DFT results

## BaIrIn2 (R3m), (11-20) slab, 9.3 Å thick film
LDA results
D(E) averaged from about 0.2 eV below to about 0.2 eV above E_F: 0.803 states/eV per atom

## Zr2PdGe2 (P4/mbm), (100) surface, 6.6 Å film
r²SCAN+D3(BJ)-ATM results
remark: doubtful: the average over energy may be far from the value at the Fermi level itself, and can even change the other way
D(E) averaged from about 0.2 eV below to about 0.2 eV above E_F: 0.516 states/eV per atom

## Ti3Te2 (I4/mmm)
rVV10 results
D(E) averaged from about 0.2 eV below to about 0.2 eV above E_F: 0.942 states/eV per atom

## NbNi3 (P63/mmc)
LDA results
D(E) averaged from about 0.2 eV below to about 0.2 eV above E_F: 0.560 states/eV per atom

## Pd3Te4 (R-3m), (10-11) slab, 10.5 Å thick film
LDA results
D(E) averaged from about 0.2 eV below to about 0.2 eV above E_F: 0.602 states/eV per atom

## TiFeSi (Pnma), (010) slab, 5.8 Å thick film
HSE06 results
D(E) averaged from about 0.2 eV below to about 0.2 eV above E_F: 0.506 states/eV per atom

## Au3Al2 (Pnma), (100) slab, 6.0 Å thick film
HSE06 results
D(E) averaged from about 0.2 eV below to about 0.2 eV above E_F: 0.339 states/eV per atom

## RhInBi (F-43m), (110) slab, 11.4 Å thick film
r²SCAN+SOC results
remark: doubtful
D(E) averaged from about 0.2 eV below to about 0.2 eV above E_F: 0.490 states/eV per atom

## Sc4Zr5 (I4/mmm), (110) surface, 20.2 Å film
HISS results
D(E) averaged from about 0.2 eV below to about 0.2 eV above E_F: 0.909 states/eV per atom

## LaPt2B2C (I4/mmm)
HSE06 results
D(E) averaged from about 0.2 eV below to about 0.2 eV above E_F: 0.292 states/eV per atom

## V3Ir (Fm-3m), (110) surface, 6.3 Å film
GAM results
D(E) averaged from about 0.2 eV below to about 0.2 eV above E_F: 1.317 states/eV per atom

## Sr2SnSb2 (P4/mbm), (100) surface, 12.3 Å film
PBEsol results
remark: doubtful
D(E) averaged from about 0.2 eV below to about 0.2 eV above E_F: 0.265 states/eV per atom

## Fe2Co4CGe2, (101) slab, around 12 Å thick, {111} surface in the parent cubic setting, substitutional Pt on the outermost Co sites
PBEsol results
D(E) averaged from about 0.2 eV below to about 0.2 eV above E_F: 0.849 states/eV per atom
spin polarization near the Fermi level: -8.63 %
maximum spin magnetic moment on a single atom: 1.274 μB

## Sc2PBi (R-3m), (11-20) slab, 5.7 Å thick film
PBEsol results
D(E) averaged from about 0.2 eV below to about 0.2 eV above E_F: 0.858 states/eV per atom

## CaMgYZn (P4mm), (110) slab, 12.6 Å thick film
LDA results
D(E) averaged from about 0.2 eV below to about 0.2 eV above E_F: 1.015 states/eV per atom

## Sc3CuAl2 (P4/mmm), (101) slab, 12.3 Å thick film
HISS results
D(E) averaged from about 0.2 eV below to about 0.2 eV above E_F: 0.386 states/eV per atom